We ran ωB97X-D3(BJ) on gaseous AlCl2(NHtBu)⁻ (doublet, anion of: (tert-butylamido)dichloroaluminium) and found that its zero-point energy is 3.831 eV.